Simulation summary

Calculations on CsBrCl2 [R-3m] with G0W0+BSE yield an electron–hole binding energy of the lowest direct excitonic state of 2.588 eV, a photon energy of the first optically allowed exciton resonance of 4.671 eV and a refractive index at λ = 589 nm from the Bethe–Salpeter equation of 1.852.

With HSE06, we obtain for rhombohedral BaSrAsI [R3m] a computed E_g of 2.1 eV.

With PBEsol+DMFT, we obtain for cubic AlRuPdIn [F-43m] a largest screened d-shell local moment in the paramagnetic phase of 0.111 μ_B, a maximum instantaneous local moment of a d shell of 1.415 μ_B and a quasiparticle mass renormalisation of 1.151.

With r²SCAN, we obtain for rhombohedral Au₃GaAlSb₅ [R3m] an average volume per atom of 29 Å³ per atom.

With PBEsol, we obtain for monoclinic Ga₂B₂N₃As [Cm] a heat of formation of -0.3 eV atom⁻¹.

With OFR2, we obtain for monoclinic MgZnCd₅Te₇ [Cm] an orientationally averaged effective hole mass (harmonic average) of 0.258 m0.

With SevenNet-l3i5 (machine-learned potential), we obtain for B2CS [I-42d] a softest optical mode frequency at q = 0 (negative if unstable) of 386.8 1/cm.

With HSE06+D3(BJ), we obtain for monoclinic PtNiO₄ [P2/m] a heat of formation of -0.5 eV atom⁻¹.

With vdW-DF3-opt1, we obtain for tetragonal CaAuZn₂Sn [I4mm] (remark: doubtful: it includes the strain energy of another functional's geometry) a heat of formation of -0.4 eV atom⁻¹.

Calculations on orthorhombic V₃CN₂ [Immm] with PBEsol yield a bulk modulus B_0 of 332 GPa.

Calculations on monoclinic TiGeSi [C2/c] with r²SCAN yield a density of states within about 0.2 eV of the Fermi energy of 0.347 states/eV per atom, a direction-averaged ω_p of 5.199 eV and a ⟨ρλ⟩ (orientational average) of 12.78 10⁻¹⁶ Ω m².

Calculations on Ag2BiSbSe4 [P2/m] with MACE-MPA-0 (machine-learned potential) yield a shear modulus (VRH average) of 15.64 GPa, an E_Hill of 42.71 GPa, a Hill-averaged Poisson ratio of 0.365, a longitudinal sound velocity v_l (polycrystalline) of 3.198 km/s, a polycrystalline shear wave velocity of 1.474 km/s and a θ_D from the mean sound velocity of 169.4 K.

With HSE06, we obtain for TiS2 [P21/c] a computed smallest direct gap of 1.156 eV.

Calculations on Ru3Ni2 [Cmmm] with AM05 yield a computed E_g of 0.0 eV.

Calculations on trigonal Ni₂AgCuIn₂ [P3m1] (-3% biaxial strain in the (11-20) plane) with HSEsol yield a density of states within about 0.2 eV of the Fermi energy of 0.317 states/eV per atom and an average in-plane stress (tensile positive) of -7.325 GPa.

Calculations on rhombohedral InGa₄P₂As₃ [R3m] with r²SCAN yield an average volume per atom of 23 Å³ per atom.